According to MACE-MPA-0 (machine-learned potential), PbSi₅N₈ (R3̄m) (remark: without LO-TO splitting) has a top zone-centre optical mode of 827 cm⁻¹.
According to r2SCAN+rVV10, ZrMoS4 (P2/m) has a magnetic moment per atom of 0.28 μB/atom.